First-principles data

HZO in Pc, monoclinic, Mg_Hf–Ti_Hf complex, an ordered alloy, in its lowest form at each charge
functional: r²SCAN
remark: the pair may not be bound; the supercell may bias an open shell's anisotropy; not checked against measurements
linear strain dependence of the formation energy under in-plane biaxial tension on (001), defect charge -3, Fermi level pinned at the valence band edge: -8 meV/%
strain sensitivity of the charged-state formation energy at the VBM, q = -3, uniaxial tensile stress along [100], signed per unit tensile strain: 57 meV/%

A-lanthanum oxide, Hf_La–Zr_La complex, charge 0, on the O site with 4 La at 2.37 to 2.45 Å
functional: r²SCAN
remark: such values missed their lab check, which had only other elements
initial-state La 3d core-level shift (CLS) in binding energy vs. pristine bulk, mean over 2 atoms 2.8 Å from the defect centre: 0.12 eV
La 3d binding energy shift relative to defect-free bulk in the initial-state approximation (single atom 4.0 Å from the defect centre): 0.04 eV
La 3d binding energy shift relative to defect-free bulk in the initial-state approximation (single atom 5.7 Å from the defect centre): -0.35 eV
La 3d binding energy shift relative to defect-free bulk in the initial-state approximation (single atom 5.8 Å from the defect centre): -0.36 eV